SiO<sub>2</sub>/Si(001) stack (structure 2), Si atom (bonded to 2 O at 1.64 to 1.65 Å and 2 Si at 2.39 to 2.41 Å; 1.6 Å from the defect's centre; 1.4 Å into the Si from the interface) at a regular Si-Si bond with added H (charge -1; 1.6 Å into the Si from the interface) in a stack | HSE06 ΔSCF (remark: atoms' shifts narrowly missed their lab check; one small model of the interface; the frozen core made Si's shifts 12% too large in test molecules) | Si 2p chemical shift relative to the same atom in the absence of the defect: -1.08 eV